Task: estimate the r2SCAN ΔSCF on r2SCAN+rVV10 geometries result for a C atom (in C4F3; bonded to F and 2 C, and to Ru of the surface) of reacted hexafluorobutadiene (split into 3 × F (on Al and Ru) and C4F3 (on Al and Ru)) on bare RuAl(110) (coverage 1.00 per nm²) (remark: its lab check passed, but had no case like this; other products may be lower).
Answer: C 1s binding energy (referenced to the Fermi level, calibrated to one measured line) 286.35 eV

Q: What does r2SCAN ΔSCF on r2SCAN+rVV10 geometries give for a C atom (in C6H7; bonded to 3 C, and to Ti of the surface) of reacted Pt(MeCp)Me3 (split into C3H9Pt (on Si and Ti) and C6H7 (on Ti)) on clean (001)-oriented C54 TiSi2 surface (adsorbate coverage of 0.64 per nm²) (remark: its lab check passed, but had no case like this; the thin slab distorts; the surface is metastable, as it has a lower form; other products may be lower)?
A: The C 1s binding energy (referenced to the Fermi level, calibrated to one measured line) is 284.68 eV.

Task: estimate the PBEsol ΔSCF on r2SCAN+rVV10 geometries result for a C atom (in C5H15N2Si; bonded to 3 H and Si, and to W of the surface) of reacted SiMe2(NMe2)2 (split into C5H15N2Si (on W) and CH3 (on W)) on bare (110)-oriented tungsten surface (adsorbate coverage of 0.88 per nm²) (remark: its lab check passed, but had no case like this; other products may be lower).
Answer: C 1s binding energy (referenced to the Fermi level, calibrated to one measured line) 284.04 eV

Task: estimate the HSE06 ΔSCF on r2SCAN+rVV10 geometries result for a C atom (in C6H6N; bonded to N and 2 C) of the adsorbed product of the step OH* + aniline → NHPh* + H2O on hydroxylated MgO(111) substrate with 13.1 × 10¹⁴ bridging OH groups/cm² (adsorbate coverage of 1.09 per nm²) (remark: the product may have lower forms).
Answer: binding energy Eb of the carbon 1s level with respect to the vacuum level of the surface without adsorbates (calibrated to one measured line) 288.52 eV

Task: estimate the PBEsol ΔSCF on r2SCAN+rVV10 geometries result for a C atom (in C2H3O2; bonded to 2 O and C) of reacted acetic acid (split into C2H3O2 (on Ga) and H (on O)) on clean β-Ga2O3(010) surface (adsorbate coverage of 0.73 per nm²) (remark: its lab check passed, but had no case like this; the surface is metastable, as it has a lower form; other products may be lower; less sure, as electrons probably drifted into a level that the hole pulls down).
Answer: binding energy Eb of the carbon 1s level with respect to the vacuum level of the surface without adsorbates (calibrated to one measured line) 294.91 eV

Q: What does r2SCAN ΔSCF on r2SCAN+rVV10 geometries give for a C atom (bonded to 3 H and Ga; C-Ga 1.99 Å) of intact adsorbed GaMe3 on bare monoclinic HfO2(-111) (coverage 0.76 per nm²) (remark: its lab check passed, but had no case like this)?
A: The binding energy Eb of the carbon 1s level with respect to the vacuum level of the surface without adsorbates (calibrated to one measured line) is 288.57 eV.

Q: What does r2SCAN ΔSCF on r2SCAN+rVV10 geometries give for a C atom (bonded to H and 2 C, and to Si of the surface; one of 2 alike) of intact adsorbed aniline on bare Si(100), with buckled dimers (p(2×2)) (coverage 0.85 per nm²)?
A: The binding energy Eb of the carbon 1s level with respect to the vacuum level of the surface without adsorbates (calibrated to one measured line) is 289.78 eV.

Q: What does PBEsol ΔSCF on r2SCAN+rVV10 geometries give for a C atom (in C2H5; bonded to 2 H and C, and to 2 Ru of the surface) of reacted GaEt3 (split into C2H5Ga (on Ru) and 2 × C2H5 (on Ru)) on bare (0001)-oriented ruthenium surface (adsorbate coverage of 0.99 per nm²) (remark: its lab check passed, but had no case like this; other products may be lower)?
A: The C 1s binding energy (referenced to the Fermi level, calibrated to one measured line) is 284.19 eV.

Q: What does HSE06 ΔSCF on r2SCAN+rVV10 geometries give for a C atom (bonded to O and 2 C, and to O of the surface) of intact adsorbed hexafluoroacetylacetone (enol) on bare monoclinic ZrO2(-111) (coverage 0.75 per nm²) (remark: its lab check passed, but had no case like this; at best metastable, as a reacted form is lower)?
A: The binding energy Eb of the carbon 1s level with respect to the vacuum level of the surface without adsorbates (calibrated to one measured line) is 293.97 eV.

Q: What does r2SCAN ΔSCF on r2SCAN+rVV10 geometries give for a C atom (in C2H6In; bonded to 3 H and In; one of 2 alike) of the adsorbed product of the step InMe3 → InMe2* + Me* on bare (111)-oriented iridium surface (adsorbate coverage of 0.98 per nm²) (remark: its lab check passed, but had no case like this; the product may have lower forms)?
A: The C 1s binding energy (referenced to the Fermi level, calibrated to one measured line) is 282.59 eV.

Q: What does RPBE ΔSCF on r2SCAN+rVV10 geometries give for a C atom (bonded to 3 F and C; 2.7 Å above the adsorbate-free surface's top heavy atom) of intact adsorbed hexafluoroacetylacetone (enol) on bare CoSi2(111), ending in a Si-Co-Si trilayer (coverage 0.91 per nm²) (remark: its lab check passed, but had no case like this)?
A: The C 1s binding energy (referenced to the Fermi level, calibrated to one measured line) is 291.16 eV.

Q: What does RPBE ΔSCF on r2SCAN+rVV10 geometries give for a C atom (bonded to H, N and C, and to Mo of the surface; one of 2 alike) of intact adsorbed 1,3-dimethylimidazol-2-ylidene on bare (110)-oriented molybdenum surface (adsorbate coverage of 0.89 per nm²) (remark: its lab check passed, but had no case like this)?
A: The C 1s binding energy (referenced to the Fermi level, calibrated to one measured line) is 285.16 eV.

Task: estimate the HSE06 ΔSCF on r2SCAN+rVV10 geometries result for a C atom (bonded to 3 C) of gaseous toluene (isolated molecule).
Answer: EB(C 1s) (E_vac = 0, calibrated to one experimental line) 290.42 eV and C 1s core-level shift with respect to C bound to 4 H atoms in gaseous CH4 -0.42 eV

Q: What does r2SCAN ΔSCF on r2SCAN+rVV10 geometries give for a C atom (in a molecule with no bond to the surface; bonded to H, C and N; one of 2 alike) of intact adsorbed imidazole on OH-terminated amorphous SiO2 (4.1 OH nm⁻²) (adsorbate coverage of 0.69 per nm²) (remark: its lab check passed, but had no case like this; one small patch, and a learned potential made the glass; the surface is metastable, as it has a lower form)?
A: The binding energy Eb of the carbon 1s level with respect to the vacuum level of the surface without adsorbates (calibrated to one measured line) is 290.78 eV.

Task: estimate the RPBE ΔSCF on r2SCAN+rVV10 geometries result for a C atom (in C4H10AlO; bonded to 3 H and C; one of 2 alike) of reacted AlMe2(OiPr) (split into C4H10AlO (on Rh) and CH3 (on Rh)) on bare (111)-oriented rhodium surface (adsorbate coverage of 1.01 per nm²) (remark: its lab check passed, but had no case like this; other products may be lower).
Answer: C 1s binding energy (referenced to the Fermi level, calibrated to one measured line) 284.31 eV

Task: estimate the RPBE ΔSCF on r2SCAN+rVV10 geometries result for a C atom (in C10H9Ru; bonded to 2 C and Ru, and to 3 Co of the surface) of reacted RuCp2 (split into C10H9Ru (on Co) and H (on Co)) on bare (0001)-oriented cobalt surface (adsorbate coverage of 1.19 per nm²) (remark: its lab check passed, but had no case like this; other products may be lower).
Answer: C 1s binding energy (referenced to the Fermi level, calibrated to one measured line) 284.33 eV